First-principles data

| formula | symmetry | system | functional | result |
|---|---|---|---|---|
| tetragonal Ge4HfMoNi2 | P4mm | - | PET-OMat-S (machine-learned potential) | lowest optical phonon frequency at Γ (imaginary shown as negative) 85.01 cm^-1 |
| NiPt2Se6 | R-3 | - | r²SCAN+rVV10 | mean atomic volume 19.9 Å³ per atom |
| monoclinic AlNb | Cm | - | DFT-PBEsol | heat of formation -0.25 eV/atom |
| BaCaAg2As2 | P-3m1 | +1% biaxial strain in the (11-20) plane | BEEF-vdW | mean atomic volume 26.3 Å³ per atom |
| KTlSeS | Ima2 | +2.25% uniaxial strain along [010] | DFT-PBEsol | mean atomic volume 27.4 Å³ per atom |
| rhombohedral MoP3TaW | R3 | - | LAK | heat of formation -0.61 eV/atom |
| Cd6ZnS7 | R3m | - | Stillinger-Weber (force field) | lowest optical phonon frequency at Γ (imaginary shown as negative) 37.93 cm^-1 |
| monoclinic Mo2NbSi4Ti | Pm | - | rev-vdW-DF2 | average DOS within approximately ±0.2 eV of the Fermi level 0.570 states/eV per atom |
| Pt8Ag | I4/mmm | - | SevenNet-l3i5 (machine-learned potential) | heat of formation 0.02 eV/atom |
| monoclinic ordered In0.5Ga0.5As | Cm | +1.5% (001) biaxial strain, out-of-plane dimension fixed | DFT-r2SCAN | ΔE vs. the undeformed cell 5.077 meV per atom; mean in-plane stress σ_∥ (positive = tensile) 2.050 GPa |
| trigonal Ta2V4W3 | P-3m1 | - | MACE-MPA-0 (machine-learned potential) | arithmetic mean of the Voigt and Reuss shear moduli 63.92 GPa; E_Hill 177.3 GPa; C11 342.2 GPa; C12 214.5 GPa; C13 228.9 GPa; C33 331.1 GPa |
| rhombohedral Be2CdS5Zn2 | R3m | +3% (11-20) biaxial strain, out-of-plane dimension fixed | M06-SX | calculated E_g (direct) 3.044 eV |